{"compound": "gaseous bis(cyclopentadienyl)iron (FeCp2)", "system": "Fe atom (bonded to 10 C), isolated molecule", "method": "PBEsol ΔSCF on r2SCAN+rVV10 geometries", "remark": "less sure for a transition metal in a compound", "iron 2p3/2 core-electron binding energy shift (ΔCEBE) from Fe bonded to 5 C in gaseous Fe(CO)₅ [eV]": -2.81}